Crystal, Symmetry, Case, Method, Result
Tl2GeTe3, Pnma, temperature: 300, Boltzmann equation in r2SCAN, r2SCAN average phonon linewidth-to-frequency ratio at 300 K 8.5 %
BaZnF4 (barium zinc fluoride), P21/c, temperature: 300, Boltzmann equation in r2SCAN, r2SCAN average phonon linewidth-to-frequency ratio at 300 K 10.0 %
SnSi10N14, P21/m, temperature: 300, Boltzmann equation in r2SCAN, r2SCAN average phonon linewidth-to-frequency ratio at 300 K 0.4 %; fractional contribution of intermode tunnelling to κph at T = 300 K from the phonon Boltzmann equation in r2SCAN 1.13 %
Cs4Pt3S5 (cesium platinum sulfide), R-3, temperature: 300, Boltzmann equation in r2SCAN, r2SCAN average phonon linewidth-to-frequency ratio at 300 K 2.4 %; off-diagonal share of κ_lat at 300 K with the r2SCAN meta-GGA 23 %